Computed values

rhombohedral Ca3YRh8 (space group R3m) was studied in DFT-r2SCAN, where its bulk modulus equals 144 GPa. La3ScIn2 (space group Cmmm) was studied in DFT-r2SCAN, where its electrons per atom (filled shells, In 5s) equals 1.2, its band centre from the Fermi level (filled shells, In 5s) equals -5.21 eV, its electrons per atom (filled shells, In 5p) equals 2.2 and its band centre from the Fermi level (filled shells, In 5p) equals -1.26 eV. Within DFT-r2SCAN, monoclinic rubidium ozonide (space group P21) is found to have a nearest neighbours (O–O) of 1.34 Å and a nearest neighbours (Rb–O) of 2.94 Å. orthorhombic WMo2 (space group Cmcm) was studied in DFT-r2SCAN, where its mean Bader basin volume (W) equals 16.6 Å³ and its mean Bader basin volume (Mo) equals 15.3 Å³. monoclinic Na5CmO5 (space group C2/m) was studied in DFT-r2SCAN, where its sizes of spin moments (with spin-orbit coupling, Cm) equals 4.86 μB and its net spin moment (with spin-orbit coupling) equals 4.89 μB per formula unit. Within DFT-r2SCAN, tetragonal Sc2HfAg (space group P4/mmm) is found to have a width of hyperbolic range of 0.00 eV and a mean interband ε2 from 800 to 2500 nm of 34. Within r2SCAN+rVV10, monoclinic La4CoCl5 (space group C2/m) is found to have a distance to the next valence band of 0.21 eV. Within DFT-r2SCAN, Sr2Gd2Ge2O (space group I4/mmm) is found to have a net magnetic moment of 2.0 μB/atom. rhombohedral Fr3Co2Br8 (space group R-3m) was studied in r2SCAN+U+rVV10, where its computed band gap with spin-orbit coupling equals 0.00 eV. Within r2SCAN+U, monoclinic Mn2OF2 (space group C2/c) is found to have an energy above hull of 45 meV/atom and a density of 4.36 g/cm³. Within DFT-r2SCAN, tetragonal CoCuP (space group P4/nmm) is found to have a volume of 12 Å³/atom. Within DFT-r2SCAN, cubic Ca3Pd4Ga4 (space group I-43m) is found to have a wavelength (dip in reflectance) of 510 nm and a reflectance (dip in reflectance) of 41 %. Within DFT-r2SCAN, Li3NpO4 (space group I4/mmm) is found to have a distance to the next valence band of its spin of 0.50 eV. Within DFT-r2SCAN, tetragonal Y2ScAs2 (space group P4/mbm) is found to have an interband ε2 (0.5 eV) of 19, an interband ε2 (0.75 eV) of 11, an interband ε2 (1 eV) of 14, an interband ε2 (1.25 eV) of 13, an interband ε2 (1.5 eV) of 9.9 and an interband ε2 (2 eV) of 13. tetragonal La2Pd2In (space group P4/mbm) was studied in DFT-r2SCAN, where its resistivity times mean free path along worst axis equals 19.4 ×10⁻¹⁶ Ω m². hexagonal NiNb4S8 (space group P63/mmc) was studied in DFT-r2SCAN (remark: metallic, and in good metals electrons carry most of the heat), where its bulk over shear modulus equals 1.37, its longitudinal sound speed equals 5.65 km/s, its transverse sound speed equals 3.43 km/s, its mean sound speed equals 3.80 km/s, its Debye temperature equals 432 K and its minimum lattice thermal conductivity equals 1.0 W/(m K). orthorhombic NbGaGe (space group Cmcm) was studied in DFT-r2SCAN, where its states at the Fermi level equals 0.24 per eV per atom. trigonal TlHgFeF6 (space group P-31c) was studied in r2SCAN+U, where its nearest neighbours (Fe–F) equals 1.95 Å, its nearest neighbours (Hg–F) equals 2.31 Å and its nearest neighbours (Tl–F) equals 2.78 Å. NaCeSn (space group P63/mmc) was studied in DFT-r2SCAN, where its formation energy equals -0.6 eV/atom. rhombohedral Ga7Se10 (space group R32) was studied in r2SCAN+rVV10, where its bulk modulus equals 29 GPa. Within DFT-r2SCAN, triclinic Zn2GaV3O11 (space group P-1) is found to have an electron mass (at 8° from [101]) of 6.8 m_e, an electron mass (at 9° from [1−1−1]) of 9.4 m_e and an electron mass (at 16° from [110]) of 17 m_e. Within r2SCAN+U, monoclinic CeCm3(PO4)4 (space group Cm) is found to have a net moment of 6 μB per formula unit and a magnetisation of 0.22 T. triclinic MgAl2Si6O16 (space group P1) was studied in DFT-r2SCAN, where its energy above hull equals 70 meV/atom, its cohesive energy equals 6.31 eV/atom and its density equals 2.43 g/cm³. Within DFT-r2SCAN, monoclinic Co2Ni8Ir (space group C2/m) is found to have a site moments (Co) of 2.05 μB and a site moments (Ir) of 0.71 μB. Within DFT-r2SCAN, RaIn2O4 (space group P21/m) is found to have a volume of 16 Å³/atom. trigonal SrScPt2Zn2 (space group P-3m1) was studied in DFT-r2SCAN, where its electrons per atom (filled shells, Sc 3d) equals 1.9, its band centre from the Fermi level (filled shells, Sc 3d) equals -2.69 eV, its electrons per atom (filled shells, Pt 5d) equals 9.3, its band centre from the Fermi level (filled shells, Pt 5d) equals -3.27 eV, its electrons per atom (filled shells, Zn 3d) equals 10 and its band centre from the Fermi level (filled shells, Zn 3d) equals -7.42 eV. triclinic C18H16CdN14O2 (space group P-1) was studied in r2SCAN+rVV10, where its nearest neighbours (O–H) equals 0.98 Å, its nearest neighbours (C–H) equals 1.08 Å, its nearest neighbours (N–N) equals 1.30 Å, its nearest neighbours (C–N) equals 1.31 Å, its nearest neighbours (C–C) equals 1.38 Å and its nearest neighbours (Cd–N) equals 2.31 Å. In the lab, K2Si4O9 (amorphous) shows a shear modulus of 19.35 GPa and a Young's modulus of 48 GPa. In the lab, K2Si4O9 (phase not stated) shows a density of 2.335 g/cm³. Within DFT-r2SCAN, triclinic potassium tetrasilicate (space group P-1) is found to have a shear modulus of 18.6 GPa, a Young's modulus of 44.4 GPa, a Poisson ratio of 0.19, a density of 2.35 g/cm³, a hydrostatic bulk modulus of 23.5 GPa and a universal anisotropy index of 0.93. ScPt2Al (space group Fm-3m) was studied in DFT-r2SCAN, where its states at the Fermi level per eV per atom of its element (Sc 3d) equals 0.42, its states at the Fermi level per eV per atom of its element (Pt 5d) equals 0.31 and its states at the Fermi level per eV per atom of its element (Al 3p) equals 0.32. orthorhombic Ca3Pd3Au (space group Cmcm) was studied in DFT-r2SCAN, where its absorption of a small sphere in water (400 to 700 nm) equals 28 μm²/μm³ and its absorption of a small sphere in water (700 to 1350 nm) equals 7.2 μm²/μm³. triclinic C24H46Cl2P2Pt (space group P-1) was studied in r2SCAN+rVV10, where its mean Bader charge (Pt) equals 0.21 e, its mean Bader charge (C) equals -0.14 e, its mean Bader charge (P) equals 1.83 e, its mean Bader charge (H) equals 0.01 e and its mean Bader charge (Cl) equals -0.53 e. Within r2SCAN+U, monoclinic MnCrTeO6 (space group C2/c) is found to have an electrons per atom (filled shells, Te 5p) of 1.2, a band centre from the valence band top (filled shells, Te 5p) of -6.48 eV, an electrons per atom (filled shells, O 2p) of 5.0 and a band centre from the valence band top (filled shells, O 2p) of -3.66 eV.